compound & case & theory & remark & As 3d XPS chemical shift relative to the defect-free host [eV] & initial-state contribution to the As 3d core-level shift relative to the perfect crystal [eV] & screening contribution to the As 3d binding-energy shift with respect to the pristine crystal [eV] \\
\hline
zincblende gallium arsenide & Cu–H defect pair (Cu$_{Ga}$–H$_{i}$), charge -1, atom: As with 1 H at 1.54 Å and 3 Ga at 2.45 Å, 1.5 Å from the defect & r2SCAN ΔSCF & such values missed their lab check; one k-point can split like atoms by about 0.3 eV & 0.10 & 0.02 & 0.08 \\